SrSe (Fm-3m) (on the lattice of SrS) was studied in HSE03, where its calculated E_g (direct) equals 3.170 eV. In the lab, unstrained SrSe (NaCl structure, Fm-3m) shows a smallest direct gap of 4.47 eV (2 K, at X). Within GGA-PBE, ZB gallium monoarsenide (under biaxial strain of +1.5% in the (001) plane) is found to have a calculated E_g (direct) of 0.252 eV. Experiment gives unstrained GaAs (ZnS type, F-43m) a band gap of 1.35 eV (298 K).